DFT results

At the rev-vdW-DF2 level, atomic sulfur occupying a subsurface interstice of the stepped Ir(211) facet (S coverage of 1.4 atoms/nm², most favorable site 2.15 to 4.3 Å beneath the surface) (remark: metastable, as a structure with a displaced host atom lies over 1 eV lower) shows a S local vibrational mode (LVM) frequency, lowest of three, host frozen of 438 1/cm, a middle of the three vibrational frequencies of S (host atoms fixed) of 468 1/cm and a highest of the three S normal-mode frequencies in a rigid host of 489 1/cm. At the r2SCAN meta-GGA level, a single S atom inserted into amorphous W2N (single periodic cell, energetically preferred site, surrounded by W at 2.31, 2.37, 2.46, 2.47, 2.53 Å) (remark: a most stable site has a host atom moved to another place, and a lower one may have been missed; a learned potential made the glass) shows a ν_min of the three S modes (host fixed) of 270 1/cm, a S vibrational frequency (host atoms fixed, middle of three modes) of 394 1/cm and a highest of the three normal-mode frequencies of sulfur in a rigid host of 460 1/cm. According to rev-vdW-DF2, the transition state for diffusion of S into the Ti(0001) surface (1.9 S atoms/nm², between its most stable site up to 2.15 Å deep and that 2.15 to 4.3 Å deep) (remark: magnetic, but relaxed without spin) has a vibrational wavenumber of S in the frozen host (lower of two modes normal to the path) of 379 1/cm and a higher of the two S vibrational frequencies perpendicular to the path (host atoms fixed) of 420 1/cm. According to rev-vdW-DF2, Al-terminated γ-TiAl(110) slab with S in a subsurface interstitial position (indices of the four-atom cell, 1.5 S atoms/nm², most stable site 2.15 to 5 Å deep) (remark: metastable, as a structure with a displaced host atom lies lower) has a S local vibrational mode (LVM) frequency, lowest of three, host frozen of 303 1/cm, a middle of the three vibrational frequencies of S (host atoms fixed) of 438 1/cm and a highest of the three S normal-mode frequencies in a rigid host of 453 1/cm.